Simulation summary

* Mo [Im-3m], ordered alloy with Rh on 1 of 16 Mo sites, neutral Mo15Rh cell of symmetry Pm-3m, in tension along [100], other stresses relaxed: r²SCAN transverse strain (perpendicular to the load and to [010], at 1% tensile strain) -0.3 %, transverse strain (perpendicular to the load and to [010], at 2.5% tensile strain) -0.7 %, transverse strain (perpendicular to the load and to [010], at 5% tensile strain) -1.3 %, transverse strain (perpendicular to the load and to [010], at 7.5% tensile strain) -2.0 %, transverse strain (perpendicular to the load and to [010], at 10% tensile strain) -2.8 %, transverse strain (perpendicular to the load and to [010], at 11.2% tensile strain) -3.2 %
* monoclinic HfO2, complex of a substitutional Ca impurity at the Hf site and a substitutional C impurity at the O site, charge -1, spin 1/2, on the O site with 3 Hf at a mean 2.08 Å, about C1 symmetry, nucleus: Ca with 6 O at 2.20 to 2.41 Å, part of the defect, 2.93 Å from the atom with the most spin: HSE06 (remark: the isotropic part lacks core polarization) principal ⁴³Ca hyperfine value (smallest in size) 0.61 MHz, principal ⁴³Ca hyperfine value (middle in size) 0.81 MHz, principal ⁴³Ca hyperfine value (largest in size) 0.86 MHz
* gaseous Mo(NH2), name: amidomolybdenum: G0W0@ωB97X-D3(BJ)//ωB97X-D3(BJ) (remark: not checked against measurements; a structure keeps a stray imaginary mode) binding energy of occupied level 1 (counted from the highest, with levels of like energy grouped) 6.8 eV, binding energy of occupied level 2 (counted from the highest, with levels of like energy grouped) 7.4 eV, binding energy of occupied level 3 (counted from the highest, with levels of like energy grouped) 8.3 eV, binding energy of occupied level 4 (counted from the highest, with levels of like energy grouped) 9.0 eV, binding energy of occupied level 5 (counted from the highest, with levels of like energy grouped) 10.1 eV, binding energy of occupied level 6 (counted from the highest, with levels of like energy grouped) 12.3 eV
* 4H-SiC, complex of F at an interstitial site and a substitutional Cl impurity at the C site, hexagonal C site, spin moment 0 μB in charge state 0 and 1 μB in charge state -1, metastable in charge state 0: DD-r²SCAN + one-dimensional multiphonon theory with HSE06 coupling (remark: a lower electronic state was found; the carrier changes its orbital on the way; from an extrapolated curve; such values missed their lab check badly, and real capture can be far faster) direct multiphonon capture cross-section at 300 K (electron capture at charge 0) 1.3e-15 cm²
* ZrC [Fm-3m], B trapped at a vacancy of C, B next to 6 Zr, including the vacancy's formation, B taken from α-rhombohedral B, removed C referred to the pure element: PBEsol on rescaled r²SCAN geometries (remark: not checked against measurements) solution energy (without zero-point energy) 1.05 eV
* an extra Ir atom in phosphosilicate glass with one P to eight Si, charge +2, Fermi level at mid-gap, mean over cells' lowest sites: PBEsol on r²SCAN geometries (remark: not checked against measurements; the glass is a bond-switching model) solution energy (against bulk Ir) 7.15 eV, solution energy (against a free Ir atom) -1.23 eV
* hydroxylated (-111) surface of monoclinic ZrO2 with 4.5 bridging OH groups per nm², C atom (bonded to H, 2 C and Ru; one of 7 alike) of intact adsorbed Ru(EtCp)2, coverage 0.75 × 10¹⁴ cm⁻²: PBEsol ΔSCF on r²SCAN+rVV10 geometries (remark: not checked against measurements) core-level C 1s binding-energy shift (relative to C bonded to H, 2 C and Ru in gaseous Ru(EtCp)2, a mean over 7 such atoms) -0.52 eV
* single Cu adatom at a close-packed step on the Nb(110) surface: PBEsol (remark: the same calculation in r2SCAN+rVV10 missed its lab check on metal adatoms) adsorption energy at the step's foot, from the free atom (negative if bound) -4.233 eV
* cubic In2O3, complex of the In vacancy and a substitutional N impurity at the O site, In site surrounded by 6 O atoms averaging 2.19 Å away, m_tot(q = +1) = 1 μB, m_tot(q = 0) = 2 μB, q = +1 not in its ground-state configuration: HISS (remark: one charge is never the lowest (negative U); the host also self-traps holes; such values missed their lab check) vertical emission energy if radiative (hole capture at charge 0) 0.59 eV
* a-In–Ga–Zn–O with cation ratio In:Ga:Zn = 1:3:2, Zn atom (bonded to 4 O; 2.89 Å from the defect) at interstitial H (charge +1; as a hydroxyl; nearest metals Ga at 2.3 Å, Ga at 2.4 Å, Zn at 2.5 Å, Zn at 2.9 Å and Ga at 3.1 Å): HSE06 on r²SCAN geometries (remark: such values missed their lab check; a learned potential made the glass; includes a lasting rearrangement of the glass) quadrupole coupling C_Q of ⁶⁷Zn 15.0 MHz
* interstitially incorporated La in amorphous MgAl2O4, +3 charge state, Fermi level at the middle of the gap, averaged over supercells using the most stable site in each: HSE06 on r²SCAN geometries (remark: not checked against measurements; a learned potential made the glass) solution energy (against a free La atom) -7.80 eV
* double-layer MoSSe with AbA BcB stacking order and S-terminated outer surfaces (planes S, Mo, Se, Se, Mo, S), under 1 GPa of vertical compressive stress, atomic planes lettered upward, capitals mark anions: rev-vdW-DF2 (remark: not checked against measurements) theoretical band gap 1.23 eV
* Ge(100)-(2×1) with the dangling bond of each dimer atom saturated by H, band of the symmetric C-H stretch of CH2 bonded to C and N (2 modes per cell) at the reacting site after the step Ge-H* + Hf(NEtMe)4 → Ge-Hf(NEtMe)3* + HNEtMe, 1.3 nm² per periodic cell: r²SCAN+rVV10 (remark: not checked against measurements; the product may have lower forms) infrared intensity (per cell, field normal to the surface) 8.6 km/mol
* gas-phase oxidative addition MoCp(CO)(NO) + HBr → MoHCpBr(CO)(NO): r²SCAN-D4//ωB97X-D3(BJ) (ωB97X-V for some structures) (remark: the same calculation in ωB97M-V missed its lab check on transition metals' reaction enthalpies; the path may end in a higher isomer of the product) reaction enthalpy at 298 K -186.5 kJ/mol
* reaction Ir(CH2CHCHCH2)(Cp)* → Ir(CH2CHCHCH2)* + (Cp)* on Ir(100): r²SCAN+rVV10//rev-vdW-DF2 (remark: the same calculation in rev-vdW-DF2 missed its lab check; no saddle was found on the path) energy of the proposed path's top above the adsorbed reactant 0.27 eV, energy of the proposed path's top relative to the gas-phase reactant -1.61 eV
* MoO2Cl adsorbed on the Si-terminated Mo3Si(110) surface precovered with 17.7 Si atoms/nm², slab cell with a surface area of 1.35 nm²: optB88-vdW//rev-vdW-DF2 (remark: the same calculation in rev-vdW-DF2 missed its lab check on clean surfaces; the search may have missed a lower arrangement of the layer) adsorption energy (negative if bound) -3.58 eV